[a collision-limit estimate on PBE0-D3(BJ) with Lindemann falloff] gas-phase reaction CH3CHNH → CH3CHN + H (remark: not checked against measurements): log10 of the upper-bound rate coefficient in s⁻¹ (300 °C, 100 Pa N2 buffer gas) = -16.3
[a collision-limit estimate on PBE0-D3(BJ) with Lindemann falloff] the gas-phase reaction Al(N(CH3)2)2(MeCp) → Al(N(CH3)2)(CH3N)(MeCp) + CH3 (remark: not checked against measurements): log10 of the upper-bound rate coefficient in s⁻¹ (300 °C, 100 Pa N2 buffer gas) = -11.0
[a collision-limit estimate on CCSD(T)//PBE0-D3(BJ) with Lindemann falloff] gas-phase reaction IrF6 → IrF5 + F (remark: not checked against measurements): log10 of the upper-bound rate coefficient in s⁻¹ (300 °C, 100 Pa N2 buffer gas) = -8.0
[a collision-limit estimate on ωB97M-V//PBE0-D3(BJ) with Lindemann falloff] the gas-phase reaction Zn(C2H5)Br → ZnBr + C2H5 (remark: not checked against measurements): log10 of the upper-bound rate coefficient in s⁻¹ (300 °C, 100 Pa N2 buffer gas) = -7.9
[a collision-limit estimate on PBE0-D3(BJ) with Lindemann falloff] gas-phase reaction Zn(C2H5)Cl → ZnCl + C2H5 (remark: not checked against measurements): log10 of the upper-bound rate coefficient in s⁻¹ (300 °C, 100 Pa N2 buffer gas) = -7.3
[a collision-limit estimate on ωB97M(2)//PBE0-D3(BJ) with Lindemann falloff] the gas-phase reaction Al(N(CH3)2)Cl2 → Al(N(CH3)2)Cl + Cl (remark: not checked against measurements): log10 of the upper-bound rate coefficient in s⁻¹ (300 °C, 100 Pa N2 buffer gas) = -27.7
[transition-state theory on PBE0-D3(BJ) with Lindemann falloff] gas-phase reaction Co(EtCp)2 → Co + [CH3][CH2][C]1[CH][CH][CH][CH]1[CH]1[CH][CH][CH][C]1[CH2][CH3] (remark: the same calculation in ωB97M-V missed its lab check on main-group rates; the saddle lies below the separated products; a ground state's spin is unsure; a bond opens before this saddle, over an unknown barrier; the products need a change of spin): log10 of the upper-bound rate coefficient in s⁻¹ (300 °C, 100 Pa N2 buffer gas) = -17.9
[a collision-limit estimate on PBE0-D3(BJ) with Lindemann falloff] gas-phase reaction ZnBr2 → ZnBr + Br (remark: not checked against measurements): log10 of the upper-bound rate coefficient in s⁻¹ (300 °C, 100 Pa N2 buffer gas) = -22.0
[a collision-limit estimate on ωB97M(2)//PBE0-D3(BJ) with Lindemann falloff] gas-phase reaction MoO2I2 → MoOI2 + O (remark: not checked against measurements): log10 of the upper-bound rate coefficient in s⁻¹ (300 °C, 100 Pa N2 buffer gas) = -37.5
[a collision-limit estimate on CCSD(T)//PBE0-D3(BJ) with Lindemann falloff] gas-phase reaction CH3NHCCH → CHCNH + CH3 (remark: not checked against measurements): log10 of the upper-bound rate coefficient in s⁻¹ (300 °C, 100 Pa N2 buffer gas) = -8.0
[a collision-limit estimate on ωB97M(2)//PBE0-D3(BJ) with Lindemann falloff] gas-phase reaction CuCl → Cu + Cl (remark: not checked against measurements): log10 of the upper-bound rate coefficient in s⁻¹ (300 °C, 100 Pa N2 buffer gas) = -26.3
[transition-state theory on ωB97M-V//PBE0-D3(BJ) with Lindemann falloff] the gas-phase reaction Al(CH2CHCH2)Cl2 → AlHCl2 + CH2CCH2 (remark: this method missed its lab check on main-group rates; a bond opens before this saddle, over an unknown barrier): log10 of the upper-bound rate coefficient in s⁻¹ (300 °C, 100 Pa N2 buffer gas) = -4.8
[a collision-limit estimate on r2SCAN-D4//PBE0-D3(BJ) with Lindemann falloff] the gas-phase reaction Co(CO)3(NO) → Co(CO)2(NO) + CO (remark: not checked against measurements; the program warned about an electronic state): log10 of the upper-bound rate coefficient in s⁻¹ (300 °C, 100 Pa N2 buffer gas) = 0.6
[a collision-limit estimate on CCSD(T)//PBE0-D3(BJ) with Lindemann falloff] gas-phase reaction AlH2Br → AlHBr + H (remark: not checked against measurements): log10 of the upper-bound rate coefficient in s⁻¹ (300 °C, 100 Pa N2 buffer gas) = -19.6
[a collision-limit estimate on ωB97M-V//PBE0-D3(BJ) with Lindemann falloff] gas-phase reaction CHCF → CHC + F (remark: not checked against measurements): log10 of the upper-bound rate coefficient in s⁻¹ (300 °C, 100 Pa N2 buffer gas) = -36.9
[a collision-limit estimate on ωB97M-V//PBE0-D3(BJ) with Lindemann falloff] gas-phase reaction MoOI2 → MoOI + I (remark: not checked against measurements): log10 of the upper-bound rate coefficient in s⁻¹ (300 °C, 100 Pa N2 buffer gas) = -13.4